DFT results

rSCAN gives ε-titanium(II) oxide (-2.4% biaxial strain in the (10-10) plane, other dimensions held) a theoretical E_gap of 0.0 eV.
rSCAN gives MgZn₃TeSe₃ (Pm, No. 6) (on the lattice of CdZn3TeSe3) a theoretical E_gap of 1.5 eV.
r²SCAN predicts that Ti5Re3 (P4/mmm) has a theoretical E_gap of 0.0 eV.
GGA-PBEsol gives Fr6H2BrCl3 (Cm) (+3% biaxial strain in the (100) plane) a theoretical E_gap of 2.6 eV.
r2SCAN+D3(BJ) gives ordered InSe₀.₇₅S₀.₂₅ (R3m, No. 160) a theoretical E_gap of 0.9 eV.
r²SCAN predicts that OsGaIn (I4mm) (on the lattice of OsGaAl) has a theoretical E_gap of 0.0 eV.
HSE gives SrZn₂GaSi (I4mm, No. 107) (+2.4% uniaxial strain along [100], other dimensions held) a theoretical E_gap of 0.0 eV.
GGA-PBEsol predicts that Y2ZnGeO6 (R-3) has a theoretical E_gap of 3.7 eV.
vdW-DF3-opt1 gives MgPb₂SnSe₂S₂ (P2/m, No. 10) a theoretical E_gap of 0.0 eV.
HSE predicts that AuPt₂ (C2/m, No. 12) has a theoretical E_gap of 0.0 eV.
MGGAC gives Al₄N₂PSb (Pm, No. 6) a theoretical E_gap of 0.0 eV.
r2SCAN+D4 gives Ga₄BAs₅ (I4̄m2, No. 119) a theoretical E_gap of 0.8 eV.
GFN1-xTB (tight binding) predicts that WMo3SSe7 (P3m1) (remark: doubtful: it relaxed to a cell whose proportions differ from the given one's by over 8%) has a theoretical E_gap of 0.6 eV.
PBEsol+SOC gives VGeO₄ (I4̄, No. 82) (-1% uniaxial strain along [001]) a theoretical E_gap of 0.0 eV.
LAK gives LiBS2 (I-42d) a theoretical E_gap of 3.2 eV.
GGA-PBEsol gives In₃Al₂N₂P₃ (R3m, No. 160) (+2.4% uniaxial strain along [1-100]) a theoretical E_gap of 0.0 eV.